| crystal | space group | system | theory | remark | result |
|---|---|---|---|---|---|
| La2Ag3Ni | Pmm2 | - | HSE | - | calculated Eg 0.00 eV |
| LaIrGe | P213 | - | PET-MAD-S 1.6 (machine-learned potential) | - | arithmetic mean of the Voigt and Reuss shear moduli 17.11 GPa; Hill-averaged Young's modulus 48.38 GPa; single-crystal elastic constant C11 111.8 GPa; single-crystal elastic constant C12 84.10 GPa; single-crystal elastic constant C44 19.73 GPa; Hill-averaged Poisson ratio 0.414 |
| CoPdNi2(1 1 0) slab | P4/mmm | 3.6 Å film | r²SCAN | - | work function Φ 4.83 eV |
| Pt4Ni3Ga(1 0 0) slab | I4/mmm | 3.8 Å film | r²SCAN | - | D(E) averaged from about 0.2 eV below to about 0.2 eV above EF 0.908 states/eV per atom; spin polarisation in the vicinity of the Fermi level -66.54 %; maximum local spin moment 1.239 μB |
| RuCo2NiAl4 | C2 | nickel-site copper, 1 in 4 | GGA-PBEsol | - | a 5.787 Å; unit-cell parameter b 11.32 Å; c-axis length 2.924 Å; average distance from the dopant site to its 14 nearest neighbors 2.681 Å; change in average atomic volume 0.563 % |
| D019 Fe3Sn | P63/mmc | W substituting for Fe, 1 in 18 | r²SCAN | - | D(E) averaged from about 0.4 eV below to about 0.4 eV above EF 0.534 states/eV per atom; spin polarisation in the vicinity of the Fermi level -29.30 %; net spin magnetic moment per cell 44.23 μB; maximum local spin moment 2.762 μB |
| In2S2Se(0 0 1) slab | C2/c | 6.0 Å film | HSE | - | nearest-neighbor distance averaged over all atoms 2.472 Å; film thickness t from the outermost nuclear positions 3.453 Å; shortest interatomic distance d_min 2.404 Å |
| CsK5H4F2 | C2/m | - | r²SCAN+D3(BJ)-ATM+SOC | - | enthalpy of mixing ΔH_mix from the Immm end members K3H2F and Cs3H2F 16.38 meV/atom |
| Ta2ReS5Se | Cm | - | OFR2 | - | D(E) averaged from about 0.4 eV below to about 0.4 eV above EF 0.411 states/eV per atom |
| B2 nickel monoaluminide | Pm-3m | nickel-site tin, 1 in 16 | LDA | doubtful: it includes the strain energy of another functional's geometry | energy of substitution 3.63 eV |
| AgGaP2S6 | C2 | 2D slab, 1 layer | TASK | - | directionally averaged hole effective mass (harmonic mean) 1.074 m₀ |
| Pd7CuAs2 | I4/mmm | Si substituting for As, 1 in 6 | r²SCAN+SOC | doubtful: it includes the strain energy of another functional's geometry | energy of substitution -0.87 eV |
| Mn2Pd4SnSb | R-3m | antimony-site bismuth, 1 in 4 | r²SCAN+rVV10 | - | D(E) averaged from about 0.4 eV below to about 0.4 eV above EF 0.382 states/eV per atom; spin polarisation in the vicinity of the Fermi level -7.88 %; net spin magnetic moment per cell 35.66 μB; maximum local spin moment 4.328 μB |
| Ti5C4N | Immm | - | SCAN+rVV10 | - | D(E) averaged from about 0.4 eV below to about 0.4 eV above EF 0.187 states/eV per atom |
| YAsTe | P4/nmm | neutral Y-on-Te antisite, 48-atom cell | AM05 | doubtful: the cells may differ in a second way, such as a distortion that only some of them made, so their differences needn't come from the stated change | D(E) averaged from about 0.4 eV below to about 0.4 eV above EF 0.245 states/eV per atom |
| YZn12 | C2/m | zinc-site gold (site 3 of 3), 1 in 24 | r²SCAN | - | D(E) averaged from about 0.4 eV below to about 0.4 eV above EF 0.221 states/eV per atom |